Simulation summary

## HgGe(PO4)2 [C2/m]
r2SCAN results
electrons per atom (filled shells, P 3p): 1.1
band centre from the valence band top (filled shells, P 3p): -5.58 eV
electrons per atom (filled shells, O 2p): 5.1
band centre from the valence band top (filled shells, O 2p): -3.23 eV